Simulation summary

When InGa2AlAs4 (I-4) is calculated with SOGGA (remark: without LO-TO splitting), the top zone-centre optical mode is 342 cm⁻¹.

We ran PET-OMat-S (machine-learned potential) on V2RhSi2 (P4/mbm) (remark: without LO-TO splitting) and found that its top zone-centre optical mode is 481 cm⁻¹.